Q: What does a mean-field microkinetic model on optB88-vdW//rev-vdW-DF2 (worse than guessing on published processes) give for Ir growth on Ir(111) by thermal ALD with alternating pulses of Ir(C<sub>2</sub>H<sub>4</sub>)<sub>2</sub>(acac) and N<sub>2</sub>O (doses: 10 Pa for 2 s then 100 Pa for 10 s, with 5 s purges, acac: acetylacetonate) (remark: this model missed its lab check; depends on steps whose barriers are unknown; the model has no sink for the precursor's carbon, so any that stays limits growth; self-limited growth)?
A: The net Ir loading per cycle at T = 300 °C is 3.7 atoms/nm².